First-principles data

compound  space group  method  interband ε2 (0.5 eV)  interband ε2 (0.75 eV)  interband ε2 (1 eV)  interband ε2 (1.25 eV)  interband ε2 (1.5 eV)  interband ε2 (2 eV)
cubic ZrCoRhAl  F-43m, #216  r²SCAN  38  29  15  13  13  16